Formula, Case, Functional, Remark, log₁₀ of the second-order rate constant (cm³ molecule⁻¹ s⁻¹) in the infinite-pressure limit at 100 °C, log₁₀ of the second-order rate constant (cm³ molecule⁻¹ s⁻¹) in the infinite-pressure limit at 200 °C, log₁₀ of the second-order rate constant (cm³ molecule⁻¹ s⁻¹) in the infinite-pressure limit at 300 °C, log₁₀ of the second-order rate constant (cm³ molecule⁻¹ s⁻¹) in the infinite-pressure limit at 400 °C
gas-phase reaction SiCl3(CH2CH2CH3) + cyclo[NHSiH2NHSiH2] → SiCl2(CH2CH2CH3)(NHSiH2NHSiH2Cl), second reactant: a molecular model of a silazane ring of two Si; surface modeled: silicon nitride, transition-state theory with Eckart tunneling on PBE0-D3(BJ)//ωB97X-D3(BJ), "not checked against measurements; a structure keeps a stray imaginary mode; part of the path wasn't followed, so the barrier may be higher", -19.7, -19.0, -18.4, -18.0
gas-phase protolysis MoH2Cp2 + CH3OH → MoH(CH3O)Cp2 + H2, -, transition-state theory with Eckart tunneling on ωB97M-V//ωB97X-D3(BJ), this method missed its lab check on rates, -45.1, -38.7, -34.4, -31.3